[r2SCAN] ZnO, N_O–V_Zn complex, charge -2, Cs symmetry, atom: the defect's N, with 3 Zn as neighbours: on-site force constant along the stiffest axis (all other atoms fixed) = 20.0 eV/Å², middle eigenvalue of the on-site force-constant matrix with all other atoms held fixed = 18.9 eV/Å², lowest eigenvalue of the single-atom Hessian (all other atoms frozen) = 4.73 eV/Å²
[DD-PBE0] interstitial Cl in amorphous In-Zn oxide (In:Zn = 1:2), at a site where it rests at charge -1 as a chloride ion, with Cl bonded to Zn at 2.33 Å, Zn at 2.51 Å, Zn at 2.66 Å, Fermi level at the conduction band minimum, against ½Cl2 (remark: a learned potential made the glass; not checked against measurements; one site in one model; includes a lasting rearrangement of the glass): formation energy in charge state -1 = -1.23 eV
[r2SCAN] Ti substituting for Cu at the Σ5 (310)[001] symmetric tilt grain boundary in θ-CuAl2, 1.1 solutes per nm² of boundary (remark: may include another fault beside the boundary; a lower, rearranged form isn't counted): d_min(Ti-Cu) = 2.56 Å, d_min(Ti-Al) = 2.66 Å, solute-induced expansion normal to the boundary (relative to the clean boundary) = 0.06 Å
[PBEsol ΔSCF on r2SCAN+rVV10 geometries] bare anatase TiO2(101), surface Ti atom (bonded to 5 O, and to Cl of the adsorbate; 0.7 Å below the adsorbate-free surface's top heavy atom) beside intact adsorbed AlMe2Cl, coverage 0.86 per nm² (remark: its lab check passed, but had no case like this; less sure, as electrons probably drifted into a level that the hole pulls down; less sure for a transition metal in a compound): Ti 2p3/2 relative binding energy (substrate line set to zero) = -0.02 eV
[harmonic transition-state theory on RPBE//rev-vdW-DF2] HCOOH* → COOH* + H* on ethylbenzene-precovered Ru(10-15) (1.8 molecules/nm²), 1.69 nm² cell, PhEt: ethylbenzene (remark: an adsorbed state may be short-lived; the saddle is mainly another motion than the bond's breaking): log10 k_fwd (s⁻¹) at 200 °C = 13.0, log10 k_fwd (s⁻¹) at 300 °C = 13.1, log10 k_fwd (s⁻¹) at 400 °C = 13.1
[PBEsol ΔSCF on HSE06 geometries] amorphous Al2O3 on an amorphous InGaZn4O7 substrate, Zn atom (bonded to 3 O at 1.97 to 2.08 Å and 1 Zn at 2.51 Å; 1.7 Å from the defect's centre; 2.2 Å into the amorphous InGaZn4O7 from the interface) at an O vacancy (charge 0; 1.4 Å into the amorphous InGaZn4O7 from the interface) in a stack (remark: atoms' shifts narrowly missed their lab check; one small model of the interface): ΔEB(Zn 2p) relative to the same atom in the defect-free system = 0.03 eV, Zn 2p binding-energy shift excluding final-state screening, vs. the same atom with no defect = 0.64 eV, Zn 2p ΔBE, final-state part (with defect minus without, same atom) = -0.61 eV
[r2SCAN] ScAl [Pm-3m] (remark: not checked against measurements): bulk ballistic conductance per unit area along [111] at 300 K = 0.380 ×10¹⁵ S/m²
[LDA] O-deficient orthorhombic Pca2_1 ZrO2 with uncompensated vacancies on 1.56% of the O sites, constrained to polar-phase (111) (ε_biaxial = +2%), own most stable orientation, Zr32O63 per cell (remark: not checked against measurements): min(apc, bpc, cpc) = 5.055 Å, pseudocubic lattice parameter bpc, with apc ≤ bpc ≤ cpc = 5.059 Å, longest pseudocubic lattice parameter = 5.254 Å
[PBEsol on HSE06 geometries] α-quartz SiO2 [P3_221], Hg_Si defect, spin-1/2 center with charge -1 and roughly C2 symmetry: total spin-up minus spin-down population of the Hg atoms = 0.22 electrons, total spin-up minus spin-down population of the O atoms = 0.76 electrons, total spin-up minus spin-down population of the Si atoms = 0.01 electrons
[PBEsol] perovskite BaZrO3 with 1 In and 1 Nb both substituting for Zr per 8 formula units, stress-free P-1 structure, most stable ordering found, pseudocubic frame with a ≤ b ≤ c (remark: the same calculation in r2SCAN+rVV10 missed its lab check; its symmetry isn't settled): frequency of the soft mode polarized along a = 82 cm^-1, soft phonon frequency for polarization along b = 105 cm^-1, soft-mode frequency along the c axis = 86 cm^-1, soft-mode fraction of the ionic dielectric constant along a = 0.11, relative contribution of the soft mode to the lattice dielectric constant along b = 0.51, soft-mode dielectric strength normalised to the sum over all polar phonons (E ∥ c) = 0.19
[r2SCAN] ZnMgO2 [Pmc2_1], P_i defect, atomically ordered alloy (remark: the spin is unsure; a lower state may be missing): unpaired-electron count n_unp at a net charge of +5 = 0.0, unpaired-electron count n_unp at a net charge of +3 = 0.0, unpaired-electron count n_unp at a net charge of +1 = 0.0, unpaired-electron count n_unp at a net charge of 0 = 1, unpaired-electron count n_unp at a net charge of -1 = 0.0
[ωB97M-V/SMD//B3LYP-D4] aqueous cleavage of the Si-Ge bond of Si(OH)-Ge at a corner of a ten-atom cage cut from silicon and capped with H, as on a (111) face, with Si elsewhere (a cluster model of SiGe) by HF2⁻, explicit solvation by 3 further H2O, 1 mol dm⁻³ etchant, by an associative mechanism (remark: this method missed its lab check; no saddle was found, so a constrained structure stands in for it): G_rel(TS2) at 25 °C (Si–Ge bond rupture, isolated reactants = 0) = 50.4 kJ mol⁻¹
[HSE06] 4H-SiC [P63mc], S on C's site next to interstitial C, on the hexagonal site of C, net spin 1 μB at charge +1 and 0 μB at charge 0, in a metastable form at charge +1 (remark: it has rearranged away from the named sites; such barriers missed their lab check, and real ones can be far lower): classical barrier for electron capture at charge state +1 (configuration-coordinate diagram) = 2.42 eV, classical hole-capture energy barrier from the crossing of the configuration-coordinate curves, initial charge 0 = 0.04 eV, Marcus activation energy for hole capture by the defect in charge state 0 = 0.03 eV
[HISS] vacant Ga site near the interface of pseudomorphic Al0.5Ga0.5N on GaN(0001), 3.5-Å depth in Al0.5Ga0.5N relative to interface 2, where Al0.5Ga0.5N meets the (000-1) N-face of GaN, 4 bonds to N (remark: one site in one model; the same calculation in HSE06 missed its lab check): Et − Ev (0/-1), GaN = 1.50 eV, Et − Ev (-1/-2), GaN = 2.07 eV, Et − Ev (-2/-3), GaN = 2.49 eV
[PW6B95-D3(BJ)//ωB97X-D3(BJ)] reaction of IrCl(CO)3 with H2O2 to form Ir(OOH)(CO)3 and HCl in the gas phase (remark: the same calculation in ωB97M-V missed its lab check on transition metals' reaction enthalpies): reaction enthalpy ΔHr (298 K) = 71.2 kJ mol⁻¹
[r2SCAN] iron segregated at the Cu(111)∥Ru(0001) coincidence interface, solute substituted into the most open Cu site, one per 0.72 nm², 13:12 surface cells matched, rotation angle 16.1°, Ru strains -2.7% and -2.7% (remark: not checked against measurements; an idealized interface, with no sites tried inside the Ru): energy change on moving the solute from a substitutional site in bulk Cu to the segregation site = -0.42 eV
[binary-encounter-Bethe (BEB) theory on G0W0 levels//ωB97X-D3(BJ)] gaseous Ir(CNMe), name: (methyl isocyanide)iridium (remark: not checked against measurements): total electron ionization cross section at 50 eV = 15.7 Å², total electron ionization cross section at 70 eV = 16.1 Å², total electron ionization cross section at 100 eV = 15.4 Å², total electron ionization cross section at 200 eV = 12.0 Å², total electron ionization cross section at 500 eV = 7.04 Å², total electron ionization cross section at 1000 eV = 4.26 Å²
[r2SCAN] diamond cubic Si [Fd-3m], interstitial Ru, neutral, 2 unpaired electrons: on-site IFC of Ru (isotropic) = 7.2 eV/Å²
[PBEsol with a finer k-mesh on r2SCAN+rVV10 geometries] (001)-oriented polar orthorhombic ZrO2 (space group Pca2_1) between short-circuited (110)-oriented molybdenum electrodes, 8 cation planes thick, bcc Mo strained to fit the film, abrupt single-domain model, polarization counted from cubic fluorite, with 1/2 O removed and 1/2 F added for each outermost cation at its top interface, polarized away from the top interface (remark: not checked against measurements; includes any change in the interface's reconstruction): energy change from the stoichiometric interface (relative to O2 and F2 at 0 K, uncorrected) = 0.49 eV per O replaced
[RPBE ΔSCF on r2SCAN+rVV10 geometries] Ag(111) (clean surface), surface Ag atom (bonded to H and 9 Ag; 0.1 Å above the adsorbate-free surface's top heavy atom; one of 3 alike) beside the adsorbed product of the step H2O → OH* + H* (H2O dissociates at a bond to H), coverage 0.87 × 10¹⁴ cm⁻² (remark: the product may have lower forms): Ag 3d5/2 core-level binding energy relative to EF (calibrated against one experimental peak) = 368.26 eV, Ag 3d5/2 relative binding energy (substrate line set to zero) = -0.05 eV
[r2SCAN with half a core hole] amorphous In-Ga-Zn oxide (In:Ga:Zn = 2:1:3), O atom (neighbours Zn at 1.94 Å (which has 4 O), Zn at 2.00 Å (5 O), Zn at 2.04 Å (4 O), Zn at 2.17 Å (5 O)), defect-free, quenched sample 7, 1 eV broadening, energy scale calibrated to ZnO's measured peak (remark: such values missed their lab check; a learned potential made the glass): X-ray absorption onset E_onset at the O K edge (0.25 Mb criterion) = 531.74 eV, O K-edge XAS centroid (528–548 eV) = 538.54 eV, E_peak (O K-edge XAS, peak 1 of 4) = 535.6 eV, E_peak (O K-edge XAS, 2nd of 4 peaks) = 540.8 eV, O K-edge XAS peak energy E_peak (3rd of 4) = 543.9 eV, O K-edge XANES peak energy (peak 4 of 4) = 546.0 eV
[r2SCAN molecular dynamics] fluorinated rutile GeO2(110), with 5.6 terminal F and 5.6 bridging F per nm², recoil ejection of Ge from the surface, kick along the outward normal to the Ge atom, which has 4 Ge-O and 2 Ge-F bonds to the surface and lies 1.96 Å below the highest atom, 1.07 nm² cell at 0 K, one trajectory after a recoil of 17.16 eV, the departing fragment being the kicked atoms with any ligands that hung on them, less any that have broken away: backward pull on the departing fragment at 94.39 fs = -1.43 eV/Å, backward pull on the departing fragment at 111.81 fs = 3.13 eV/Å, backward pull on the departing fragment at 129.59 fs = 4.56 eV/Å
[r2SCAN+rVV10] MoSSe homobilayer with atomic sequence Se-Mo-S-S-Mo-Se from the bottom, on the sliding pathway from AbA BcB to AbA CaC, under +2% biaxial strain, stacking listed bottom to top, anions in uppercase (remark: not checked against measurements): shear DW energy (FK model) = 0.888 eV/nm, FK-model line energy of a tensile stacking boundary = 1.445 eV/nm, width of a tensile domain wall in the Frenkel–Kontorova model = 5.99 nm
[r2SCAN-D4/SMD//B3LYP-D4] Si-C bond cleavage in aqueous solution at the corner SiH-CH2 site of the otherwise H-capped Si4(CH2)6 cage (model cluster for SiC) by HF2⁻, 3 extra explicit H2O, [etchant] = 1 M, direct route, no adduct (remark: this method missed its lab check; the change with temperature is unreliable): log10 of the per-bond transition state theory rate in s⁻¹ at 80 °C in 1 M etchant = -11.6